First-principles data

| Compound | Symmetry | System | Theory | Relative change in volume ΔV/V_0 [%] |
|---|---|---|---|---|
| Ga2AsBi | I-42d | at 4.5 GPa | r²SCAN | -6.743 |